compound, space group, system, functional, remark, surface energy [J/m2]
Dy9S8F11(11-1), "C2/m, No. 12", -, r²SCAN+rVV10, -, 1.07
Be2TeSe(100), "Pna21, No. 33", -, r²SCAN, -, 0.43
RbNb3Se3(10-2), "P21/m, No. 11", -, r²SCAN, -, 0.19
KCd4P3(10-17), "R-3m, No. 166", -, r²SCAN+rVV10, -, 0.63
zirconium titanate (ZrTiO4), "P2/c, No. 13", (010) face, r²SCAN+rVV10, -, 0.99
Sr3Ca2LuAlSn5O18, P21/m, (10-1) surface, r²SCAN, -, 1.14
CsRbCdSnTe4(211), "P-42c, No. 112", -, r²SCAN+rVV10, -, 0.36
Tl3SbS3, R3m, (21-31) surface, r²SCAN+rVV10, -, 0.37
MgPtBe2(041), "Cmcm, No. 63", -, PBEsol, perhaps lowered by a distortion, 1.15
ScTiH4(01-12), "R-3m, No. 166", -, r²SCAN+rVV10, -, 1.32
Na4CdTl3(112), "P-4m2, No. 115", -, r²SCAN, -, 0.40
α-pentatantalum trisilicide(102), -, -, r²SCAN, -, 2.69
epsilon-niobium nitride(20-21), -, -, r²SCAN, -, 1.93
BaLa3LuSi3O13, P21, (010) surface, r²SCAN, may be polar, 1.58
YCoC(013), "Pmmm, No. 47", -, r²SCAN, -, 1.70
ScAlBr6(0001), "R3, No. 146", -, r²SCAN+rVV10, -, 0.10